An O atom (bonded to 1 Ga and 3 Zn at 1.87 to 2.03 Å) in amorphous In-Ga-Zn oxide (In:Ga:Zn = 1:3:6) (defect-free, quenched sample 2) was studied in HSE06 on r2SCAN geometries (remark: such values missed their lab check; a learned potential made the glass; the sign means little, as η is near 1), where its quadrupole coupling C_Q of ¹⁷O equals -1.49 MHz.
An O atom (bonded to 2 In and 2 Zn; 3.00 Å from the defect) at an O vacancy (charge +2; the missing O was bonded to 3 In and 1 Zn; nearest metals In at 2.3 Å, In at 2.3 Å, Zn at 2.6 Å, In at 2.6 Å and In at 3.7 Å) in amorphous phase of In-Ga-Zn-O with 5:1:3 cation stoichiometry was studied in LAK on r2SCAN geometries (remark: such values missed their lab check; a learned potential made the glass), where its quadrupole coupling C_Q of ¹⁷O equals -2.66 MHz.
Within LAK on r2SCAN geometries, an O atom (bonded to 1 In, 1 Ga and 2 Zn; to 2 In and 2 Zn without the defect; 3.63 Å from the defect) at an O vacancy (charge 0; the missing O was bonded to 2 In, 1 Ga and 1 Zn; nearest metals In at 2.1 Å, Zn at 2.2 Å, In at 2.3 Å, Ga at 2.4 Å and Zn at 3.3 Å) in a-InGaZnO4 (remark: such values missed their lab check; a learned potential made the glass) is found to have a quadrupole coupling C_Q of ¹⁷O of -1.52 MHz.
An O atom (bonded to 1 In, 1 Ga and 2 Zn at 1.88 to 2.25 Å) in amorphous phase of In-Ga-Zn-O with 2:1:1 cation stoichiometry (pristine, quenched model 3) was studied in LAK on r2SCAN geometries (remark: such values missed their lab check; a learned potential made the glass; the sign means little, as η is near 1), where its quadrupole coupling C_Q of ¹⁷O equals -2.32 MHz.
An O atom (bonded to 2 Ga and 1 Zn at 1.81 to 2.01 Å) in amorphous phase of In-Ga-Zn-O with 2:1:2 cation stoichiometry (pristine, quenched model 1) was studied in r²SCAN (remark: such values missed their lab check; a learned potential made the glass), where its quadrupole coupling C_Q of ¹⁷O equals -4.83 MHz and its field-gradient asymmetry η equals 0.59.
Within LAK on r2SCAN geometries, an O atom (bonded to 1 Ga and 3 Zn; 3.52 Å from the defect) at interstitial H (charge +1; as a hydroxyl; nearest metals Zn at 2.6 Å, Zn at 2.7 Å, Zn at 2.8 Å, Zn at 3.0 Å and Zn at 3.0 Å) in non-crystalline Ga-Zn oxide of metal composition Ga:Zn = 1:5 (remark: such values missed their lab check; a learned potential made the glass; includes a lasting rearrangement of the glass) is found to have a quadrupole coupling C_Q of ¹⁷O of 1.89 MHz.
An O atom (neighbours Zn at 1.89 Å (which has 4 O), In at 2.05 Å (4 O), In at 2.08 Å (5 O); 3.48 Å from the defect) at interstitial H (charge -1; as H on metal; nearest metals Zn at 1.7 Å, In at 2.0 Å, Ga at 2.9 Å, Zn at 2.9 Å and Zn at 3.2 Å) in amorphous phase of In-Ga-Zn-O with 3:1:2 cation stoichiometry was studied in HSE06 on r2SCAN geometries (remark: such values missed their lab check; a learned potential made the glass; usually not the lowest form at this charge), where its quadrupole coupling C_Q of ¹⁷O equals 6.56 MHz and its field-gradient asymmetry η equals 0.13.
An O atom (bonded to 2 Ga and 1 Zn; 3.89 Å from the defect) at an O vacancy (charge +2; the missing O was bonded to 3 Ga; nearest metals Ga at 2.2 Å, Ga at 2.2 Å, Ga at 2.8 Å, Ga at 3.3 Å and Zn at 3.4 Å) in non-crystalline Ga-Zn oxide of metal composition Ga:Zn = 2:1 was studied in LAK on r2SCAN geometries (remark: such values missed their lab check; a learned potential made the glass; includes a lasting rearrangement of the glass), where its quadrupole coupling C_Q of ¹⁷O equals 5.53 MHz.
An O atom (neighbours Zn at 1.94 Å (which has 4 O), Zn at 1.95 Å (4 O), Zn at 2.01 Å (4 O), Zn at 2.02 Å (3 O); 2.6 Å from the defect) at an O vacancy (charge 0; the missing O was bonded to 1 In and 3 Zn; nearest metals Zn at 1.5 Å, Zn at 1.7 Å, In at 1.9 Å, Zn at 2.5 Å and Zn at 3.6 Å) in amorphous phase of In-Ga-Zn-O with 1:1:4 cation stoichiometry was studied in LAK on r2SCAN geometries (remark: such values missed their lab check; a learned potential made the glass), where its quadrupole coupling C_Q of ¹⁷O equals 1.53 MHz and its field-gradient asymmetry η equals 0.28.
An O atom (bonded to 1 In, 1 Ga and 1 Zn; 2.85 Å from the defect) at an O vacancy holding two H (charge +2; as one H on metal and a hydroxyl; the missing O was bonded to 1 In and 3 Zn; nearest metals In at 2.0 Å, Zn at 2.1 Å, Zn at 2.3 Å, Zn at 2.8 Å and Zn at 3.1 Å) in amorphous phase of In-Ga-Zn-O with 3:1:1 cation stoichiometry was studied in r²SCAN (remark: such values missed their lab check; a learned potential made the glass), where its quadrupole coupling C_Q of ¹⁷O equals 4.19 MHz and its field-gradient asymmetry η equals 0.76.
Within LAK on r2SCAN geometries, an O atom (bonded to 1 In and 2 Ga at 1.86 to 2.13 Å) in non-crystalline In-Ga oxide of metal composition In:Ga = 1:1 (pristine, quenched model 1) (remark: such values missed their lab check; a learned potential made the glass) is found to have a quadrupole coupling C_Q of ¹⁷O of 4.30 MHz.
An O atom (bonded to 4 Zn; 2.56 Å from the defect) at an O vacancy holding one H (charge +1; as H on metal; the missing O was bonded to 1 In, 1 Ga and 2 Zn; nearest metals Zn at 1.6 Å, In at 2.0 Å, Ga at 2.5 Å, Zn at 3.1 Å and Zn at 3.3 Å) in amorphous In-Ga-Zn oxide (In:Ga:Zn = 1:1:2) was studied in r²SCAN (remark: such values missed their lab check; a learned potential made the glass; includes a lasting rearrangement of the glass), where its quadrupole coupling C_Q of ¹⁷O equals -1.90 MHz and its field-gradient asymmetry η equals 0.75.
An O atom (bonded to 1 In and 2 Ga at 1.82 to 2.07 Å) in non-crystalline In-Ga oxide of metal composition In:Ga = 1:5 (pristine, quenched model 1) was studied in r2SCAN with semicore states (remark: such values missed their lab check; a learned potential made the glass), where its quadrupole coupling C_Q of ¹⁷O equals 5.00 MHz.
An O atom (bonded to 2 In and 2 Zn; 3.98 Å from the defect) at interstitial H (charge -1; as a hydroxyl; nearest metals In at 2.6 Å, Zn at 2.6 Å, In at 2.6 Å, Zn at 2.7 Å and In at 2.9 Å) in non-crystalline In-Zn oxide of metal composition In:Zn = 1:1 was studied in r²SCAN (remark: such values missed their lab check; a learned potential made the glass; it may ionize in a larger cell; metals trap two of the electrons, and in HSE06 such forms are almost never as stable as charge +1), where its quadrupole coupling C_Q of ¹⁷O equals 2.68 MHz and its field-gradient asymmetry η equals 0.64.
Within LAK on r2SCAN geometries, an O atom (bonded to 2 In and 1 Zn; 3.72 Å from the defect) at an O vacancy holding two H (charge 0; as two H on metals; the missing O was bonded to 3 In; nearest metals In at 1.9 Å, In at 2.2 Å, In at 2.3 Å, Zn at 2.9 Å and Zn at 3.2 Å) in amorphous In-Ga-Zn oxide (In:Ga:Zn = 4:2:3) (remark: such values missed their lab check; a learned potential made the glass) is found to have a quadrupole coupling C_Q of ¹⁷O of 4.39 MHz.
An O atom (bonded to 4 In; 2.85 Å from the defect) at an O vacancy holding one H (charge +1; as H on metal; the missing O was bonded to 3 In; nearest metals In at 1.8 Å, In at 2.1 Å, In at 3.5 Å, In at 3.6 Å and In at 3.6 Å) in non-crystalline In-Zn oxide of metal composition In:Zn = 2:1 was studied in HSE06 on r2SCAN geometries (remark: such values missed their lab check; a learned potential made the glass; includes a lasting rearrangement of the glass), where its quadrupole coupling C_Q of ¹⁷O equals 3.02 MHz.
Within LAK on r2SCAN geometries, an O atom (bonded to 2 Ga and 1 Zn; 2.55 Å from the defect) at interstitial H (charge -1; as a hydroxyl; nearest metals Zn at 2.5 Å, Zn at 2.5 Å, Zn at 2.5 Å, Ga at 3.2 Å and Ga at 3.2 Å) in amorphous In-Ga-Zn oxide (In:Ga:Zn = 1:2:1) (remark: such values missed their lab check; a learned potential made the glass; metals trap two of the electrons, and in HSE06 such forms are almost never as stable as charge +1; includes a lasting rearrangement of the glass) is found to have a quadrupole coupling C_Q of ¹⁷O of 4.59 MHz.
Within LAK on r2SCAN geometries, an O atom (bonded to 2 In and 2 Zn at 1.93 to 2.20 Å) in non-crystalline In-Zn oxide of metal composition In:Zn = 1:5 (pristine, quenched model 2) (remark: such values missed their lab check; a learned potential made the glass; the sign means little, as η is near 1) is found to have a quadrupole coupling C_Q of ¹⁷O of -2.57 MHz.
An O atom (of a hydroxyl; neighbours Zn at 2.03 Å (which has 6 O), In at 2.16 Å (5 O); H at 0.968 Å; 0.97 Å from the defect) at interstitial H (charge -1; as a hydroxyl; nearest metals Zn at 2.5 Å, In at 2.6 Å, In at 2.6 Å, Ga at 2.7 Å and Zn at 2.9 Å) in amorphous In-Ga-Zn oxide (In:Ga:Zn = 5:1:6) was studied in HSE06 on r2SCAN geometries (remark: such values missed their lab check; a learned potential made the glass; it may ionize in a larger cell; metals trap two of the electrons, and in HSE06 such forms are almost never as stable as charge +1), where its quadrupole coupling C_Q of ¹⁷O equals -6.71 MHz and its field-gradient asymmetry η equals 0.44.
An O atom (bonded to 3 Ga at 1.82 to 1.95 Å) (the higher in coupling of 2 such) in non-crystalline Ga-Zn oxide of metal composition Ga:Zn = 5:1 (pristine, quenched model 1) was studied in HSE06 on r2SCAN geometries (remark: such values missed their lab check; a learned potential made the glass), where its quadrupole coupling C_Q of ¹⁷O equals 6.04 MHz.
Within r²SCAN, an O atom (bonded to 2 Ga and 1 Zn; 2.73 Å from the defect) at interstitial H (charge -1; as H on metal; nearest metals Ga at 1.5 Å, Zn at 1.7 Å, Ga at 2.9 Å, Ga at 3.3 Å and Ga at 3.4 Å) in amorphous phase of In-Ga-Zn-O with 1:4:1 cation stoichiometry (remark: such values missed their lab check; a learned potential made the glass; usually not the lowest form at this charge) is found to have a quadrupole coupling C_Q of ¹⁷O of 4.91 MHz and a field-gradient asymmetry η of 0.12.
An O atom (bonded to 3 In; 3.77 Å from the defect) at interstitial H (charge -1; as a hydroxyl; nearest metals In at 2.4 Å, In at 2.5 Å, In at 2.5 Å, In at 2.6 Å and In at 3.1 Å) in amorphous phase of In-Ga-Zn-O with 10:1:1 cation stoichiometry was studied in HSE06 on r2SCAN geometries (remark: such values missed their lab check; a learned potential made the glass; it may ionize in a larger cell; metals trap two of the electrons, and in HSE06 such forms are almost never as stable as charge +1; includes a lasting rearrangement of the glass), where its quadrupole coupling C_Q of ¹⁷O equals 4.17 MHz.
An O atom (bonded to 2 In and 2 Zn; 2.51 Å from the defect) at interstitial H (charge -1; as a hydroxyl; nearest metals Zn at 2.0 Å, Zn at 2.2 Å, Zn at 2.6 Å, In at 2.6 Å and Zn at 2.7 Å) in non-crystalline In-Zn oxide of metal composition In:Zn = 1:3 was studied in r²SCAN (remark: such values missed their lab check; a learned potential made the glass; it may ionize in a larger cell; metals trap two of the electrons, and in HSE06 such forms are almost never as stable as charge +1), where its quadrupole coupling C_Q of ¹⁷O equals 1.70 MHz and its field-gradient asymmetry η equals 0.79.
Within HSE06 on r2SCAN geometries, an O atom (bonded to 1 In and 2 Ga; 3.62 Å from the defect) at interstitial H (charge +1; as a hydroxyl; nearest metals Ga at 2.3 Å, Zn at 2.5 Å, Zn at 2.9 Å, In at 3.0 Å and In at 3.1 Å) in amorphous phase of In-Ga-Zn-O with 2:2:1 cation stoichiometry (remark: such values missed their lab check; a learned potential made the glass; the sign means little, as η is near 1) is found to have a quadrupole coupling C_Q of ¹⁷O of 4.24 MHz.